Computed values

[HSE06+D3(BJ)] BiInOS2 [P4/nmm]: calculated smallest direct gap = 2.360 eV
[r²SCAN+D3(BJ)] zinc bismuth selenide (ZnBi2Se4) [R3m]: density = 6.531 g/cm³, mean distance to the nearest neighbour = 2.696 Å, lattice constant a = 4.133 Å, lattice constant c = 41.20 Å, mean distance from the Bi site to its first shell of neighbours = 2.884 Å
[HSE06@PBE] barium strontium zirconium oxide (BaSrZr2O6) [Amm2], (100) plane strained biaxially by +2%: calculated smallest direct gap = 5.586 eV
[PBEsol] Mn-Co-Ni compound Mn2Co3Ni5 [P4/mmm]: formation energy = 0.03 eV per atom